When rhombohedral ScZnAlO4 (space group R3m) is calculated with SevenNet-0 (machine-learned potential), the heat of formation is -2.78 eV per atom. When a neutral vacant Te site (Vac_Te) (next to 2 Ti and 1 Zr) in a sheet of TiZrPTe2 (20-atom cell) is calculated with DFT (PBE), the electronic density of states near the Fermi level (within about 0.4 eV) is 0.530 states/eV per atom. When rock salt ZrN (space group Fm-3m) is calculated with DFT (PBE), the electronic density of states near the Fermi level (within about 0.4 eV) is 0.305 states/eV per atom. We ran DFT (PBE) on orthorhombic ordered W0.5Mo0.5(010) surface (space group Cmmm) (11.2 Å film) and found that its average nearest-neighbor distance is 2.687 Å, its slab thickness d between the centres of the outermost atoms is 8.809 Å and its shortest interatomic contact is 2.671 Å.